Calculated properties

1. Sn<sub>2</sub>Si<sub>2</sub>CGe<sub>3</sub> in Pm: SevenNet-0 (machine-learned potential) ΔH<sub>f</sub> 0.27 eV/atom
2. Pb2YInSe5 in Cmc21: PBEsol ΔH<sub>f</sub> -0.89 eV/atom